Relaxed structures from a DFT study of Ta on Si's site at the Si core of the basal 90° Shockley partial in SiC (P63mc)

They can include metastable forms and reference structures, such as a clean host or a free molecule. Learned potentials proposed many of the starting structures, and made any amorphous part.

The defect in the dipole's cell (C448Si447Ta, net moment 1 μB), relaxed in r2SCAN:
896
Lattice="19.5527 -20.1928 -1.5565 17.7566 20.1928 1.5522 0 0 12.3107" pbc="T T T"
Si 8.975 -2.386 -0.185
C 8.89 -5.503 -0.063
C 17.588 -17.966 -0.013
Si 19.378 -17.342 -0.008
C 19.459 -15.448 -0.01
Si 15.947 -14.792 -0.012
Si 21.247 -14.823 -0.011
C 15.973 -12.903 -0.012
C 21.286 -12.92 -0.013
Si 14.209 -12.272 -0.013
Si 19.515 -12.287 -0.012
Si 24.854 -12.309 -0.02
C 14.205 -10.4 -0.013
C 19.522 -10.395 -0.011
C 24.866 -10.398 -0.015
Si 12.429 -9.79 -0.013
Si 17.744 -9.764 -0.011
Si 23.085 -9.755 -0.012
Si 28.433 -9.761 -0.016
C 12.412 -7.916 -0.019
C 17.721 -7.872 -0.011
C 23.076 -7.845 -0.01
C 28.443 -7.832 -0.01
Si 8.883 -7.352 -0.035
Si 14.171 -7.282 -0.012
Si 19.49 -7.24 -0.01
Si 24.858 -7.198 -0.009
Si 30.236 -7.208 -0.017
C 14.13 -5.405 -0.009
C 19.436 -5.35 -0.009
C 24.828 -5.287 -0.005
C 30.263 -5.292 -0.021
Si 10.645 -4.886 -0.019
Si 5.409 -4.811 -0.021
Si 15.874 -4.748 -0.007
Si 21.202 -4.705 -0.01
Si 32.085 -4.695 -0.011
Si 26.618 -4.622 0.027
C 10.653 -3.056 -0.009
C 5.493 -2.925 -0.019
C 15.773 -2.857 0
C 21.085 -2.81 -0.013
C 32.17 -2.792 -0.015
Si 13.989 -2.254 0.002
Si 3.792 -2.238 0.011
Si 19.265 -2.197 -0.007
Si 24.64 -2.115 0.009
Si 30.38 -2.12 -0.031
C 13.784 -0.366 0.027
C 19.052 -0.312 -0.004
C 36.015 -0.305 -0.002
C 26.56 -2.693 0.084
C 4.058 -0.345 0.072
Si 5.935 0.244 0.123
Si 11.99 0.229 0.07
Si 27.162 0.538 0.368
Si 9.406 0.205 1.201
C 8.073 -3.027 1.362
Si 25.073 0.543 1.402
C 8.968 2.096 1.413
C 30.164 2.24 1.417
C 20.238 -17.98 1.534
C 22.123 -15.465 1.529
C 16.81 -15.432 1.528
Si 23.923 -14.85 1.522
Si 18.59 -14.808 1.528
C 13.331 -12.877 1.529
C 18.626 -12.912 1.527
C 23.955 -12.938 1.521
Si 16.859 -12.28 1.527
Si 22.181 -12.294 1.525
C 11.548 -10.413 1.526
C 16.861 -10.397 1.527
C 22.192 -10.394 1.527
C 27.54 -10.409 1.522
Si 9.772 -9.806 1.523
Si 15.085 -9.775 1.527
Si 20.41 -9.761 1.528
Si 25.761 -9.754 1.524
C 9.765 -7.942 1.511
C 15.063 -7.893 1.525
C 20.392 -7.861 1.529
C 25.762 -7.832 1.529
Si 11.529 -7.324 1.526
Si 16.825 -7.256 1.528
Si 22.168 -7.224 1.529
Si 27.549 -7.188 1.534
C 6.257 -5.455 1.516
C 11.509 -5.463 1.529
C 16.773 -5.371 1.531
C 22.119 -5.33 1.53
C 27.557 -5.269 1.545
Si 8.03 -4.876 1.457
Si 13.242 -4.787 1.529
Si 18.527 -4.725 1.531
Si 23.893 -4.675 1.532
Si 29.386 -4.659 1.533
C 2.891 -2.871 1.542
C 13.168 -2.896 1.541
C 18.412 -2.832 1.533
C 23.775 -2.78 1.534
C 29.455 -2.763 1.533
Si 6.374 -2.357 1.526
Si 11.396 -2.311 1.525
Si 16.61 -2.216 1.54
Si 21.938 -2.173 1.531
Si 33.12 -2.179 1.529
C 21.688 -0.291 1.528
C 33.361 -0.284 1.506
Si 19.889 0.329 1.538
Si 35.164 0.334 1.527
Si 29.919 0.374 1.525
C 14.379 2.178 1.549
C 19.716 2.221 1.54
C 24.863 2.393 1.531
Si 5.185 2.797 1.544
Si 10.752 2.757 1.515
Si 16.15 2.822 1.545
Si 21.458 2.866 1.537
Si 31.902 2.9 1.517
C 5.251 4.698 1.535
C 10.687 4.66 1.53
C 16.064 4.712 1.542
C 21.39 4.751 1.543
C 31.928 4.784 1.541
Si 7.058 5.309 1.508
Si 12.468 5.316 1.539
Si 17.834 5.356 1.542
Si 23.139 5.407 1.548
Si 28.409 5.473 1.531
C 7.078 7.23 1.526
C 12.443 7.226 1.54
C 17.796 7.251 1.542
C 23.114 7.285 1.546
C 28.418 7.334 1.534
Si 10.654 7.854 1.537
Si 16.011 7.87 1.542
Si 21.337 7.889 1.543
Si 26.643 7.923 1.545
C 10.658 9.771 1.541
C 16.006 9.764 1.544
C 21.327 9.767 1.542
C 26.641 9.781 1.538
Si 14.229 10.401 1.543
Si 19.556 10.397 1.543
Si 24.864 10.387 1.539
C 14.253 12.306 1.547
C 19.572 12.287 1.544
C 24.865 12.253 1.535
Si 16.041 12.928 1.547
Si 21.347 12.9 1.542
C 16.098 14.822 1.55
C 21.39 14.781 1.543
Si 17.894 15.449 1.55
Si 27.654 -2.1 1.596
C 11.155 -0.421 1.592
C 1.349 -0.317 1.552
C 16.39 -0.331 1.557
Si 3.156 0.303 1.569
Si 14.569 0.285 1.582
C 3.358 2.195 1.552
Si 26.602 3.004 1.567
C 26.651 4.857 1.565
C 18.008 17.346 1.556
Si 16.26 17.993 1.554
C 28.152 -0.254 1.715
C 6.747 -0.522 1.758
C 8.279 -0.527 2.471
Si 8.809 -2.357 2.905
Si 8.882 -7.339 3.045
C 8.879 -5.479 3.02
Si 10.618 -4.831 3.049
Si 24.683 -2.115 3.042
C 30.816 -0.259 3.025
C 24.404 -0.232 2.997
Si 22.548 0.361 3.047
Si 7.943 2.72 2.971
C 7.955 4.642 3.026
C 17.584 -17.965 3.068
Si 19.375 -17.341 3.07
C 19.457 -15.447 3.068
Si 15.958 -14.779 3.07
Si 21.245 -14.822 3.067
C 15.979 -12.896 3.068
C 21.284 -12.919 3.065
Si 14.211 -12.274 3.071
Si 19.514 -12.287 3.067
Si 24.856 -12.311 3.058
C 14.207 -10.403 3.068
C 19.521 -10.395 3.067
C 24.868 -10.398 3.063
Si 12.431 -9.794 3.064
Si 17.743 -9.766 3.067
Si 23.086 -9.755 3.065
Si 28.433 -9.76 3.064
C 12.418 -7.926 3.059
C 17.72 -7.874 3.067
C 23.077 -7.844 3.067
C 28.443 -7.831 3.073
Si 14.173 -7.283 3.063
Si 19.49 -7.241 3.068
Si 24.86 -7.198 3.067
Si 30.236 -7.208 3.075
C 14.133 -5.406 3.064
C 19.435 -5.351 3.07
C 24.833 -5.288 3.068
C 30.265 -5.293 3.084
Si 5.41 -4.817 3.065
Si 15.874 -4.746 3.07
Si 21.2 -4.707 3.069
Si 32.091 -4.703 3.075
Si 26.624 -4.619 3.074
C 5.498 -2.94 3.073
C 10.576 -2.936 3.056
C 15.77 -2.853 3.077
C 21.079 -2.815 3.069
C 32.188 -2.81 3.079
C 26.573 -2.685 3.076
Si 3.787 -2.247 3.081
Si 13.979 -2.248 3.085
Si 19.263 -2.199 3.073
Si 30.416 -2.121 3.073
C 13.698 -0.366 3.139
C 3.976 -0.349 3.111
C 19.043 -0.315 3.071
C 36.005 -0.303 3.077
Si 5.768 0.241 3.146
Si 0.508 0.321 3.095
Si 17.244 0.311 3.085
Si 32.56 0.355 3.057
C 6.071 2.132 3.067
C 11.661 2.12 3.086
C 17.065 2.204 3.081
C 22.339 2.248 3.08
C 27.329 2.333 3.126
C 32.714 2.256 3.077
Si 2.493 2.831 3.093
Si 13.451 2.782 3.089
Si 18.819 2.844 3.078
Si 24.052 2.933 3.098
Ta 29.278 2.886 3.12
Si 34.497 2.871 3.077
C 13.375 4.681 3.08
C 18.736 4.731 3.08
C 24.022 4.804 3.099
C 29.286 4.938 3.085
Si 9.759 5.279 3.064
Si 15.155 5.335 3.081
Si 20.495 5.375 3.081
Si 25.772 5.449 3.105
Si 31.085 5.443 3.082
C 9.758 7.208 3.075
C 15.12 7.238 3.081
C 20.46 7.263 3.082
C 25.766 7.315 3.09
Si 7.979 7.864 3.069
Si 13.332 7.86 3.081
Si 18.68 7.879 3.081
Si 23.989 7.907 3.085
Si 29.307 7.914 3.082
C 13.332 9.766 3.083
C 18.671 9.765 3.082
C 23.981 9.772 3.079
Si 11.553 10.418 3.081
Si 16.897 10.399 3.082
Si 22.209 10.392 3.08
C 11.569 12.341 3.085
C 16.919 12.297 3.085
C 22.216 12.272 3.08
Si 13.368 12.948 3.084
Si 18.7 12.918 3.084
Si 23.989 12.87 3.073
C 13.415 14.846 3.086
C 18.755 14.808 3.087
Si 20.54 15.428 3.085
Si 15.224 15.465 3.088
C 15.332 17.364 3.09
Si 18.914 17.979 3.096
Si 11.82 0.22 3.187
Si 27.88 0.567 3.402
Si 8.341 0.214 4.293
C 8.059 -3.006 4.496
Si 29.95 0.486 4.503
C 8.797 2.082 4.502
C 20.238 -17.978 4.608
C 22.123 -15.463 4.604
C 16.812 -15.434 4.609
Si 18.59 -14.808 4.609
Si 23.922 -14.848 4.597
C 13.321 -12.889 4.608
C 18.626 -12.912 4.607
C 23.955 -12.937 4.597
Si 16.859 -12.28 4.608
Si 22.181 -12.294 4.602
C 11.55 -10.407 4.605
C 16.86 -10.397 4.607
C 22.192 -10.393 4.604
C 27.539 -10.41 4.599
Si 9.772 -9.806 4.599
Si 15.085 -9.773 4.606
Si 20.41 -9.76 4.605
Si 25.761 -9.753 4.602
C 9.765 -7.943 4.584
C 15.063 -7.89 4.604
C 20.394 -7.859 4.606
C 25.762 -7.829 4.607
Si 11.528 -7.322 4.589
Si 16.824 -7.255 4.606
Si 22.171 -7.221 4.606
Si 27.546 -7.178 4.612
C 6.258 -5.461 4.597
C 11.508 -5.458 4.582
C 16.772 -5.371 4.608
C 22.126 -5.324 4.607
C 27.537 -5.244 4.624
Si 8.021 -4.867 4.556
Si 13.248 -4.798 4.603
Si 18.526 -4.726 4.609
Si 23.904 -4.666 4.605
Si 29.343 -4.608 4.611
C 2.894 -2.865 4.622
C 13.182 -2.918 4.612
C 18.41 -2.833 4.612
C 23.81 -2.764 4.597
C 29.345 -2.637 4.61
Si 11.415 -2.364 4.626
Si 6.378 -2.298 4.609
Si 16.611 -2.217 4.616
Si 21.95 -2.171 4.601
Si 33.131 -2.179 4.61
C 1.364 -0.317 4.642
C 16.403 -0.331 4.623
C 21.69 -0.292 4.579
C 33.366 -0.283 4.61
Si 14.594 0.287 4.64
Si 19.888 0.328 4.601
Si 35.164 0.336 4.619
Si 25.115 0.393 4.594
C 3.372 2.189 4.635
C 14.395 2.18 4.622
C 19.711 2.221 4.616
C 24.914 2.288 4.647
Si 10.683 2.685 4.598
Si 5.205 2.783 4.628
Si 16.157 2.825 4.62
Si 21.452 2.866 4.617
Si 31.945 2.938 4.645
C 10.654 4.62 4.61
C 5.258 4.688 4.615
C 16.069 4.714 4.619
C 21.387 4.752 4.62
C 31.945 4.809 4.625
Si 7.065 5.295 4.588
Si 12.451 5.296 4.616
Si 17.836 5.357 4.619
Si 23.133 5.419 4.627
C 7.081 7.223 4.604
C 12.435 7.215 4.617
C 17.797 7.252 4.62
C 23.11 7.293 4.624
C 28.418 7.326 4.633
Si 10.652 7.854 4.614
Si 16.012 7.87 4.619
Si 21.335 7.892 4.621
Si 26.644 7.921 4.629
C 10.658 9.772 4.618
C 16.006 9.765 4.621
C 21.325 9.769 4.62
C 26.641 9.779 4.616
Si 14.229 10.403 4.621
Si 19.555 10.397 4.621
Si 24.865 10.388 4.617
C 14.252 12.309 4.623
C 19.571 12.287 4.622
C 24.866 12.257 4.612
Si 16.041 12.929 4.623
Si 21.346 12.899 4.62
C 16.098 14.824 4.626
C 21.389 14.78 4.622
Si 17.893 15.451 4.627
C 18.007 17.349 4.633
Si 16.256 17.993 4.631
Si 27.389 -2.056 4.668
C 6.596 -0.402 4.688
Si 3.183 0.298 4.668
Si 26.611 2.983 4.694
C 26.649 4.841 4.654
Si 28.407 5.462 4.653
C 11.025 -0.534 4.835
C 26.901 -0.22 4.785
C 30.23 2.33 4.784
C 9.483 -0.554 5.513
Si 8.975 -2.386 5.97
C 17.599 -17.967 6.149
C 19.461 -15.448 6.147
Si 15.943 -14.796 6.146
Si 21.248 -14.822 6.145
C 15.971 -12.905 6.145
C 21.286 -12.92 6.143
Si 14.206 -12.275 6.145
Si 19.515 -12.287 6.144
Si 24.855 -12.309 6.135
C 14.205 -10.401 6.143
C 19.522 -10.395 6.144
C 24.866 -10.397 6.141
Si 12.43 -9.788 6.142
Si 17.744 -9.765 6.145
Si 23.085 -9.754 6.143
Si 28.433 -9.761 6.139
C 12.412 -7.915 6.137
C 17.721 -7.872 6.145
C 23.077 -7.843 6.145
C 28.443 -7.832 6.146
Si 8.883 -7.351 6.12
Si 14.172 -7.281 6.143
Si 19.491 -7.24 6.145
Si 24.859 -7.196 6.146
Si 30.236 -7.208 6.139
C 8.89 -5.503 6.092
C 14.13 -5.405 6.146
C 19.436 -5.35 6.147
C 30.264 -5.293 6.136
Si 10.645 -4.886 6.136
Si 5.409 -4.811 6.134
Si 15.875 -4.748 6.148
Si 21.202 -4.705 6.145
Si 32.086 -4.696 6.145
C 10.653 -3.055 6.146
C 5.492 -2.925 6.137
C 21.085 -2.81 6.143
C 32.173 -2.793 6.142
Si 19.265 -2.197 6.149
Si 30.386 -2.12 6.136
C 24.233 -0.26 6.101
C 30.673 -0.239 6.108
Si 22.487 0.351 6.128
Si 32.513 0.363 6.137
C 11.687 2.121 6.141
Si 7.954 2.723 6.09
C 7.959 4.645 6.125
Si 9.759 5.283 6.144
Si 7.979 7.864 6.146
Si 19.384 -17.342 6.15
C 24.831 -5.284 6.15
Si 26.621 -4.615 6.183
C 15.773 -2.857 6.155
C 26.567 -2.679 6.242
Si 13.989 -2.254 6.158
Si 3.792 -2.238 6.166
Si 24.644 -2.113 6.165
C 13.784 -0.366 6.182
C 4.058 -0.345 6.227
C 19.053 -0.312 6.151
C 36.017 -0.304 6.152
Si 11.99 0.229 6.225
Si 0.505 0.322 6.169
Si 17.238 0.311 6.165
C 6.102 2.141 6.183
C 17.062 2.204 6.162
C 22.327 2.246 6.156
C 32.737 2.252 6.177
C 27.507 2.36 6.224
Si 2.491 2.834 6.167
Si 13.463 2.794 6.152
Si 18.818 2.841 6.158
Si 24.04 2.937 6.165
Si 29.264 2.945 6.234
Si 34.507 2.866 6.169
C 13.38 4.688 6.155
C 18.736 4.729 6.159
C 24.017 4.807 6.162
C 29.29 4.819 6.177
Si 15.157 5.338 6.156
Si 20.494 5.374 6.16
Si 25.77 5.448 6.186
Si 31.063 5.425 6.166
C 9.759 7.211 6.152
C 15.122 7.24 6.157
C 20.459 7.263 6.16
C 25.762 7.314 6.169
Si 13.333 7.859 6.155
Si 18.68 7.879 6.159
Si 23.987 7.907 6.163
Si 29.309 7.926 6.164
C 13.333 9.764 6.158
C 18.67 9.766 6.16
C 23.981 9.773 6.157
Si 11.555 10.413 6.158
Si 16.897 10.399 6.16
Si 22.208 10.392 6.158
C 11.575 12.33 6.163
C 16.919 12.297 6.162
C 22.216 12.271 6.158
Si 13.37 12.945 6.164
Si 18.7 12.919 6.162
Si 23.99 12.867 6.153
C 13.421 14.843 6.168
C 18.755 14.809 6.164
Si 20.54 15.431 6.163
Si 15.227 15.464 6.167
C 15.339 17.363 6.171
Si 18.916 17.98 6.175
Si 5.935 0.244 6.278
Si 27.176 0.536 6.517
Si 9.406 0.205 7.357
C 8.073 -3.027 7.518
Si 8.03 -4.876 7.612
Si 25.08 0.534 7.555
C 8.968 2.096 7.568
C 20.245 -17.98 7.69
C 22.125 -15.465 7.685
C 16.81 -15.433 7.684
Si 18.589 -14.808 7.683
Si 23.924 -14.85 7.677
C 13.325 -12.883 7.684
C 18.625 -12.912 7.682
C 23.956 -12.938 7.676
Si 16.858 -12.281 7.682
Si 22.181 -12.294 7.681
C 11.549 -10.408 7.682
C 16.861 -10.398 7.682
C 22.192 -10.393 7.682
C 27.54 -10.409 7.677
Si 9.772 -9.805 7.679
Si 15.085 -9.776 7.682
Si 20.41 -9.761 7.683
Si 25.761 -9.754 7.68
C 9.765 -7.941 7.666
C 15.063 -7.893 7.681
C 20.392 -7.861 7.684
C 25.763 -7.831 7.684
Si 11.53 -7.323 7.681
Si 16.825 -7.256 7.684
Si 22.168 -7.224 7.684
Si 27.55 -7.188 7.689
C 6.257 -5.455 7.671
C 11.509 -5.463 7.684
C 16.772 -5.371 7.686
C 22.119 -5.33 7.685
C 27.558 -5.268 7.7
Si 13.242 -4.786 7.684
Si 18.527 -4.726 7.686
Si 23.893 -4.675 7.687
Si 29.386 -4.66 7.689
C 2.892 -2.871 7.697
C 13.168 -2.896 7.696
C 18.412 -2.833 7.688
C 23.775 -2.781 7.688
C 29.457 -2.764 7.692
Si 6.374 -2.357 7.681
Si 11.396 -2.31 7.681
Si 16.609 -2.216 7.696
Si 21.938 -2.175 7.686
Si 33.124 -2.178 7.686
C 11.155 -0.421 7.747
C 1.35 -0.317 7.707
C 16.389 -0.331 7.712
C 21.689 -0.293 7.684
C 33.376 -0.286 7.665
Si 3.156 0.303 7.723
Si 14.568 0.285 7.737
Si 19.889 0.328 7.694
Si 35.173 0.333 7.685
Si 29.936 0.383 7.69
C 3.359 2.195 7.706
C 14.378 2.178 7.704
C 19.714 2.221 7.698
C 30.09 2.282 7.742
C 24.902 2.387 7.706
Si 5.186 2.797 7.699
Si 10.752 2.757 7.67
Si 16.149 2.822 7.7
Si 21.455 2.866 7.697
Si 31.868 2.89 7.707
C 5.252 4.698 7.691
C 10.687 4.66 7.686
C 16.064 4.712 7.697
C 21.387 4.751 7.7
C 26.659 4.849 7.73
C 31.923 4.777 7.701
Si 7.058 5.309 7.663
Si 12.468 5.316 7.694
Si 17.833 5.356 7.697
Si 23.137 5.408 7.707
Si 28.42 5.462 7.71
C 7.079 7.23 7.682
C 12.443 7.226 7.695
C 17.795 7.251 7.698
C 23.112 7.286 7.703
C 28.422 7.325 7.7
Si 10.654 7.854 7.692
Si 16.011 7.87 7.698
Si 21.336 7.89 7.699
Si 26.646 7.919 7.704
C 10.658 9.772 7.697
C 16.006 9.764 7.699
C 21.326 9.767 7.697
C 26.642 9.779 7.693
Si 14.229 10.401 7.699
Si 19.556 10.397 7.698
Si 24.865 10.386 7.695
C 14.253 12.306 7.702
C 19.572 12.288 7.7
C 24.866 12.253 7.69
Si 16.041 12.928 7.702
Si 21.347 12.9 7.697
C 16.098 14.822 7.705
C 21.39 14.781 7.698
Si 17.894 15.449 7.705
C 18.009 17.345 7.711
Si 16.26 17.993 7.709
Si 27.664 -2.093 7.76
Si 26.652 2.993 7.759
C 6.747 -0.522 7.914
C 28.16 -0.239 7.89
C 8.279 -0.526 8.627
Si 8.809 -2.357 9.061
Si 7.943 2.72 9.127
C 17.592 -17.966 9.219
Si 19.379 -17.341 9.224
C 19.458 -15.448 9.222
Si 15.953 -14.782 9.223
Si 21.246 -14.821 9.221
C 15.978 -12.897 9.223
C 21.285 -12.919 9.219
Si 14.209 -12.276 9.224
Si 19.514 -12.287 9.221
Si 24.857 -12.311 9.213
C 14.207 -10.404 9.222
C 19.521 -10.395 9.222
C 24.868 -10.399 9.218
Si 12.432 -9.792 9.219
Si 17.743 -9.766 9.222
Si 23.086 -9.755 9.221
Si 28.433 -9.761 9.219
C 12.418 -7.925 9.214
C 17.72 -7.874 9.223
C 23.077 -7.844 9.223
C 28.443 -7.832 9.228
Si 8.882 -7.338 9.2
Si 14.174 -7.283 9.218
Si 19.489 -7.241 9.223
Si 24.859 -7.199 9.223
Si 30.236 -7.209 9.231
C 8.879 -5.478 9.175
C 14.133 -5.406 9.219
C 19.434 -5.352 9.225
C 24.832 -5.289 9.223
C 30.265 -5.293 9.24
Si 5.41 -4.817 9.22
Si 10.618 -4.831 9.204
Si 15.874 -4.746 9.225
Si 21.199 -4.708 9.224
Si 32.091 -4.702 9.23
Si 26.623 -4.621 9.229
C 5.498 -2.94 9.228
C 10.576 -2.936 9.211
C 15.77 -2.853 9.232
C 21.079 -2.816 9.224
C 32.187 -2.807 9.236
C 26.572 -2.688 9.23
Si 3.787 -2.247 9.236
Si 13.979 -2.247 9.24
Si 19.262 -2.199 9.228
Si 24.682 -2.119 9.197
Si 30.416 -2.118 9.229
C 19.042 -0.316 9.226
C 30.827 -0.256 9.179
C 36.011 -0.305 9.235
C 24.407 -0.236 9.153
Si 17.243 0.311 9.24
Si 22.55 0.36 9.202
Si 32.571 0.354 9.212
C 6.071 2.132 9.223
C 11.661 2.12 9.241
C 17.063 2.204 9.236
C 22.345 2.248 9.235
C 32.722 2.251 9.235
Si 2.496 2.831 9.249
Si 13.451 2.782 9.244
Si 18.815 2.844 9.233
Si 34.497 2.868 9.234
C 7.955 4.642 9.181
C 13.375 4.681 9.235
C 18.734 4.731 9.235
C 29.297 4.851 9.24
Si 9.759 5.279 9.22
Si 15.154 5.335 9.237
Si 20.492 5.376 9.236
Si 31.07 5.435 9.239
C 9.758 7.208 9.23
C 15.12 7.238 9.237
C 20.458 7.264 9.237
C 25.764 7.315 9.245
Si 7.979 7.864 9.224
Si 13.332 7.86 9.236
Si 18.679 7.879 9.236
Si 23.988 7.908 9.24
Si 29.309 7.921 9.238
C 13.332 9.766 9.238
C 18.67 9.766 9.237
C 23.981 9.773 9.234
Si 11.553 10.418 9.236
Si 16.897 10.399 9.238
Si 22.209 10.393 9.236
C 11.57 12.34 9.24
C 16.919 12.297 9.24
C 22.216 12.272 9.235
Si 13.368 12.948 9.24
Si 18.699 12.918 9.239
Si 23.99 12.87 9.229
C 13.415 14.847 9.242
C 18.755 14.808 9.242
Si 20.54 15.428 9.24
Si 15.225 15.464 9.244
C 15.335 17.362 9.246
C 13.698 -0.366 9.294
C 3.976 -0.349 9.266
Si 5.768 0.241 9.302
Si 11.82 0.22 9.342
Si 0.512 0.32 9.251
C 27.523 2.377 9.302
Si 24.061 2.931 9.254
Si 29.275 2.997 9.253
C 24.022 4.804 9.254
Si 25.774 5.448 9.261
Si 18.915 17.979 9.251
Si 27.877 0.563 9.598
Si 8.341 0.214 10.448
Si 29.973 0.53 10.633
C 9.765 -7.943 10.739
Si 11.528 -7.322 10.744
C 11.508 -5.458 10.737
Si 8.021 -4.867 10.711
C 8.059 -3.006 10.651
C 21.689 -0.293 10.732
C 8.797 2.082 10.658
Si 7.065 5.295 10.743
C 20.238 -17.978 10.764
C 22.123 -15.463 10.759
C 16.811 -15.435 10.761
Si 18.59 -14.809 10.762
Si 23.922 -14.848 10.752
C 13.321 -12.888 10.763
C 18.626 -12.912 10.761
C 23.955 -12.937 10.752
Si 16.86 -12.28 10.761
Si 22.18 -12.294 10.757
C 11.55 -10.406 10.757
C 16.861 -10.397 10.761
C 22.192 -10.394 10.759
C 27.539 -10.41 10.754
Si 9.772 -9.805 10.753
Si 15.085 -9.773 10.76
Si 20.41 -9.76 10.761
Si 25.761 -9.753 10.758
C 15.062 -7.89 10.759
C 20.393 -7.859 10.762
C 25.761 -7.83 10.762
Si 16.824 -7.255 10.761
Si 22.17 -7.222 10.762
Si 27.545 -7.18 10.767
C 6.258 -5.461 10.752
C 16.772 -5.371 10.764
C 22.125 -5.325 10.762
C 27.535 -5.248 10.778
Si 13.248 -4.798 10.758
Si 18.526 -4.726 10.764
Si 23.903 -4.668 10.76
Si 29.339 -4.61 10.764
C 2.894 -2.865 10.777
C 13.182 -2.918 10.768
C 18.41 -2.834 10.767
C 23.808 -2.766 10.751
C 29.337 -2.639 10.76
Si 11.415 -2.364 10.781
Si 6.378 -2.298 10.764
Si 16.611 -2.217 10.771
Si 21.948 -2.172 10.756
Si 33.133 -2.179 10.766
Si 27.378 -2.067 10.826
C 6.596 -0.402 10.843
C 1.365 -0.318 10.799
C 16.403 -0.331 10.778
C 33.37 -0.287 10.765
Si 3.184 0.298 10.824
Si 14.593 0.287 10.795
Si 19.887 0.328 10.755
Si 35.167 0.335 10.774
Si 25.113 0.387 10.752
C 3.374 2.189 10.791
C 14.394 2.18 10.778
C 19.709 2.22 10.768
C 24.948 2.287 10.784
C 30.149 2.386 10.76
Si 10.682 2.685 10.754
Si 5.206 2.783 10.784
Si 16.156 2.825 10.775
Si 21.448 2.866 10.767
Si 31.901 2.934 10.771
Si 26.658 2.976 10.824
C 10.654 4.62 10.765
C 5.259 4.688 10.771
C 16.068 4.714 10.774
C 21.385 4.753 10.773
C 26.656 4.838 10.801
C 31.942 4.807 10.775
Si 12.451 5.296 10.771
Si 17.836 5.357 10.774
Si 23.13 5.422 10.778
Si 28.42 5.452 10.784
C 7.081 7.223 10.759
C 12.435 7.215 10.773
C 17.797 7.252 10.775
C 23.108 7.295 10.777
C 28.422 7.319 10.777
Si 10.652 7.854 10.769
Si 16.012 7.87 10.775
Si 21.334 7.893 10.776
Si 26.647 7.919 10.78
C 10.658 9.772 10.774
C 16.006 9.765 10.776
C 21.325 9.769 10.775
C 26.642 9.778 10.77
Si 14.229 10.403 10.776
Si 19.555 10.398 10.776
Si 24.866 10.388 10.772
C 14.252 12.309 10.778
C 19.571 12.287 10.777
C 24.867 12.257 10.767
Si 16.041 12.929 10.779
Si 21.346 12.899 10.775
C 16.098 14.823 10.781
C 21.39 14.78 10.777
Si 17.894 15.45 10.782
C 18.009 17.348 10.789
Si 16.259 17.992 10.787
C 11.025 -0.534 10.991
C 26.89 -0.232 10.951
C 9.483 -0.554 11.668
C 30.65 -0.24 12.232
Si 7.954 2.723 12.246
C 24.23 -0.26 12.257
Si 0.504 0.322 12.325
Si 17.238 0.311 12.32
Si 22.484 0.351 12.281
Si 32.501 0.363 12.281
C 6.102 2.141 12.339
C 11.687 2.121 12.297
C 17.062 2.204 12.317
C 22.326 2.246 12.299
C 32.731 2.251 12.296
Si 2.49 2.834 12.323
Si 13.463 2.794 12.308
Si 18.818 2.841 12.312
Si 24.038 2.94 12.294
Si 29.267 2.948 12.287
Si 34.503 2.866 12.307
C 7.959 4.645 12.281
C 13.38 4.688 12.31
C 18.736 4.729 12.314
C 24.016 4.809 12.307
C 29.29 4.822 12.321
Si 9.759 5.283 12.299
Si 15.157 5.338 12.311
Si 20.494 5.374 12.314
Si 31.063 5.426 12.313
Si 25.77 5.451 12.328
C 9.759 7.21 12.307
C 15.122 7.24 12.313
C 20.459 7.263 12.315
C 25.762 7.316 12.319
Si 7.979 7.863 12.301
Si 13.333 7.859 12.311
Si 18.68 7.879 12.315
Si 23.987 7.907 12.316
Si 29.308 7.926 12.311
C 13.333 9.764 12.313
C 18.67 9.766 12.315
C 23.981 9.773 12.312
Si 11.555 10.413 12.314
Si 16.897 10.399 12.316
Si 22.208 10.392 12.313
C 11.575 12.33 12.318
C 16.919 12.297 12.318
C 22.216 12.271 12.313
Si 13.37 12.945 12.319
Si 18.7 12.919 12.317
Si 23.99 12.867 12.308
C 13.421 14.844 12.323
C 18.755 14.809 12.32
Si 20.541 15.43 12.319
Si 15.228 15.463 12.322
C 15.34 17.361 12.326
Si 18.917 17.979 12.331
C 27.507 2.36 12.378
